{"formula": "CdPbSe2", "sg": "P4/mmm, No. 123", "xc": "GGA-PBEsol", "DOS near E_F (about ±0.2 eV) [states/eV per atom]": 0.164, "mean Fermi velocity ⟨v_F⟩ [10⁵ m/s]": 6.619, "G_VRH [GPa]": 27.14, "Young's modulus (Voigt–Reuss–Hill average) [GPa]": 70.73, "single-crystal elastic constant C11 [GPa]": 94.07, "single-crystal elastic constant C12 [GPa]": 58.97}